We ran r²SCAN on monolayer PbS in the SnS structure (geometry optimization started from a polar phase) (remark: not checked against measurements; it has no polar well) and found that its valence band maximum relative to the vacuum above is -4.633 eV and its conduction band minimum relative to the vacuum above is -2.518 eV.
When a bilayer of MoSiGeN4 (N-Si-N-Mo-N-Ge-N from the bottom) on MoSi2N4 in AbBcBbA CbBaBbC stacking (site letters run upward, cations lowercase and anions uppercase, layers constrained to equal in-plane lattice constants) is calculated with rev-vdW-DF2 with spin-orbit coupling (remark: not checked against measurements), the valence band maximum relative to the vacuum above (at Γ) is -6.035 eV, the share of the valence band maximum on layer 1 from the bottom is 46 %, the share of the valence band maximum on layer 2 from the bottom is 54 %, the conduction band minimum relative to the vacuum above (at K) is -4.519 eV, the share of the conduction band minimum on layer 1 from the bottom is 0.00 % and the share of the conduction band minimum on layer 2 from the bottom is 100 %.
We ran HSE06 on r²SCAN+rVV10 geometries on double-layer MoGe2N4 with no interlayer rotation and AbBcBbA BcCaCcB stacking order (stacking notation starts at the bottom, capitals mark anions) (remark: not checked against measurements) and found that its valence band maximum relative to the vacuum above (at Γ) is -5.749 eV, its share of the valence band maximum on layer 1 from the bottom is 79 %, its share of the valence band maximum on layer 2 from the bottom is 21 %, its conduction band minimum relative to the vacuum above (at K) is -4.474 eV, its share of the conduction band minimum on layer 1 from the bottom is 0.00 % and its share of the conduction band minimum on layer 2 from the bottom is 100 %.
When monolayer CdCl2 on monolayer ZrSe2 (parallel, AbC AbC stacking) (site letters run upward, cations lowercase and anions uppercase, layers constrained to equal in-plane lattice constants) is calculated with DFT-LDA (remark: not checked against measurements), the valence band maximum relative to the vacuum above is -5.609 eV and the conduction band minimum relative to the vacuum above is -5.321 eV.
We ran rev-vdW-DF2 with spin-orbit coupling on a bilayer of WSiGeN4 (N-Si-N-W-N-Ge-N from the bottom) on WSiGeN4 (N-Ge-N-W-N-Si-N from the bottom) in AbBcBbA BaAcAaB stacking (stacking notation starts at the bottom, capitals mark anions) (remark: not checked against measurements) and found that its valence band maximum relative to the vacuum above (at Γ) is -5.689 eV, its share of the valence band maximum on layer 1 from the bottom is 50 %, its share of the valence band maximum on layer 2 from the bottom is 50 %, its conduction band minimum relative to the vacuum above (at K) is -4.086 eV, its share of the conduction band minimum on layer 1 from the bottom is 50 % and its share of the conduction band minimum on layer 2 from the bottom is 50 %.
We ran DFT-LDA on a bilayer of GaSe-type GaInS2 (S-Ga-In-S from the bottom) on GaSe in AbbA BccB stacking (site letters run upward, cations lowercase and anions uppercase, layers constrained to equal in-plane lattice constants) (remark: not checked against measurements) and found that its valence band maximum relative to the vacuum above is -6.184 eV and its conduction band minimum relative to the vacuum above is -4.755 eV.
When AbC AcB-stacked antiparallel bilayer GeI2 (stacking notation starts at the bottom, capitals mark anions) is calculated with rev-vdW-DF2 (remark: not checked against measurements), the valence band maximum relative to the vacuum above is -5.981 eV and the conduction band minimum relative to the vacuum above is -3.945 eV.
When a bilayer of GaSe-type GaInS2 (S-Ga-In-S from the bottom) on PtSe2 in AbC BccB stacking (site letters run upward, cations lowercase and anions uppercase, layers constrained to equal in-plane lattice constants) is calculated with rev-vdW-DF2 with spin-orbit coupling (remark: not checked against measurements), the valence band maximum relative to the vacuum above (at 0.24 of the way from Γ to K) is -5.993 eV, the share of the valence band maximum on layer 1 from the bottom is 84 %, the share of the valence band maximum on layer 2 from the bottom is 16 %, the conduction band minimum relative to the vacuum above (at 0.48 of the way from Γ to M) is -4.853 eV, the share of the conduction band minimum on layer 1 from the bottom is 94 % and the share of the conduction band minimum on layer 2 from the bottom is 6 %.
When a bilayer of GaSe-type Ga2SeTe (Se-Ga-Ga-Te from the bottom) on ZrSe2 in AbC AccA stacking (site letters run upward, cations lowercase and anions uppercase, layers constrained to equal in-plane lattice constants) is calculated with rev-vdW-DF2 with spin-orbit coupling (remark: not checked against measurements; rough, as the gap is nearly or fully closed), the valence band maximum relative to the vacuum above (at Γ) is -4.666 eV, the share of the valence band maximum on layer 1 from the bottom is 0.00 %, the share of the valence band maximum on layer 2 from the bottom is 100 %, the conduction band minimum relative to the vacuum above (at M) is -4.679 eV, the share of the conduction band minimum on layer 1 from the bottom is 99 % and the share of the conduction band minimum on layer 2 from the bottom is 1 %.
When ZrSSe (Se-Zr-S upward) on HfSe2, AbC BaC stacked heterobilayer (site letters run upward, cations lowercase and anions uppercase, layers constrained to equal in-plane lattice constants) is calculated with rev-vdW-DF2 (remark: not checked against measurements), the valence band maximum relative to the vacuum above is -5.714 eV and the conduction band minimum relative to the vacuum above is -5.332 eV.
We ran optB86b-vdW on an antiparallel bilayer of H-WTe2 on ZrS2 in AbC BaB stacking (site letters run upward, cations lowercase and anions uppercase, layers constrained to equal in-plane lattice constants) (remark: not checked against measurements; rough, as the gap is nearly or fully closed) and found that its valence band maximum relative to the vacuum above is -4.923 eV and its conduction band minimum relative to the vacuum above is -5.086 eV.
When an AlInSe2Te monolayer of the α-In2Se3 structure type, stacked Se-Al-Te-In-Se upward from the bottom (relaxation started from the polar configuration with the tetrahedral metal site below the octahedral one) is calculated with r²SCAN (remark: not checked against measurements; another form is lower than the polar one), the valence band maximum relative to the vacuum above is -5.647 eV and the conduction band minimum relative to the vacuum above is -5.308 eV.
We ran rev-vdW-DF2 on a parallel bilayer of CdI2-type ZnBr2 on GaSe in AbbA BcA stacking (site letters run upward, cations lowercase and anions uppercase, layers constrained to equal in-plane lattice constants) (remark: not checked against measurements) and found that its valence band maximum relative to the vacuum above is -5.915 eV and its conduction band minimum relative to the vacuum above is -4.098 eV.
When a single NbOI2-type layer of TaOClI placed with Cl at the top and I at the bottom (geometry optimization started from a polar phase) is calculated with PBEsol with spin-orbit coupling (remark: not checked against measurements; it has no polar well), the valence band maximum relative to the vacuum above (at 0.17 of the way from X to S) is -5.733 eV and the conduction band minimum relative to the vacuum above (at 0.92 of the way from Γ to Y) is -4.969 eV.
When monolayer boron phosphide on a polar monolayer of α-In2Se3-type Ga2S3 (2×2 on √3×√3 cells, rotated by 30°, the polar layer strained to fit, the polar layer's dipole towards boron phosphide, which lies on its fourfold side) is calculated with HSE06 on r²SCAN+rVV10 geometries (remark: not checked against measurements), the valence band maximum relative to the vacuum above (at K in the supercell's folded zone) is -5.452 eV, the share of the valence band maximum on layer 1 from the bottom is 2 %, the share of the valence band maximum on layer 2 from the bottom is 98 %, the conduction band minimum relative to the vacuum above (at K in the supercell's folded zone) is -4.119 eV, the share of the conduction band minimum on layer 1 from the bottom is 2 % and the share of the conduction band minimum on layer 2 from the bottom is 98 %.
We ran PBEsol with spin-orbit coupling on α-In2Se3-type In2S2Se QL, atomic order S-In-S-In-Se (bottom first) (relaxation started from the polar configuration with the tetrahedral metal site below the octahedral one) (remark: not checked against measurements; another form is lower than the polar one) and found that its valence band maximum relative to the vacuum above (at Γ) is -6.111 eV and its conduction band minimum relative to the vacuum above (at Γ) is -5.724 eV.